Calculated properties

DFT-r2SCAN gives Hf$_{\mathrm{Ta}}$ (next to 2 Ta and 6 W) in Ta-W compound Ta$_3$W$_{13}$ (Amm2, No. 38) (substituted fraction x = 1/6) a density of states N(E) averaged over approximately E$_F$ ± 0.4 eV of 0.373 states/eV per atom.